r2SCAN run on Nb2Te2Se (space group C2/m) finished: stiffness coefficient c44 = 59.1 GPa, stiffness coefficient c55 = 34.1 GPa, stiffness coefficient c66 = 46.6 GPa, stiffness coefficient c15 = -21.3 GPa, stiffness coefficient c25 = -16.3 GPa, stiffness coefficient c35 = -27.7 GPa